Calculated properties

bilayer of SnSSe (S-Sn-Se from the bottom) on SnSSe (Se-Sn-S from the bottom) with its upper layer shifted 1/6 of the cell's long diagonal from AcB BcA stacking, sites lettered from the bottom, anions in capitals, AcB CaB is at 1/3
functional: r²SCAN+rVV10
remark: not checked against measurements
energy relative to AcB CaB stacking: 54.87 meV per unit cell
interlayer spacing between the facing atomic planes: 3.479 Å
electrostatic potential step (vacuum above minus below): -2.5 mV

bilayer of ZrSSe (S-Zr-Se from the bottom) on ZrSSe (Se-Zr-S from the bottom) midway between AcB CaB and AcB AbC stacking, registry given bottom first, anions in caps
functional: HSE06-D3(BJ) on r²SCAN+rVV10 geometries
remark: not checked against measurements; sensitive to the layer spacing, which this method didn't relax
energy relative to AcB CaB stacking: 19.05 meV per unit cell

bilayer of BiTeBr (Te-Bi-Br from the bottom) on BiTeBr (Br-Bi-Te from the bottom) in AcB BcA stacking, registry given bottom first, anions in caps
functional: rev-vdW-DF2
remark: not checked against measurements; sensitive to the choice of valence shells
energy relative to AcB CaB stacking: 113.29 meV per unit cell
interlayer spacing between the facing atomic planes: 3.997 Å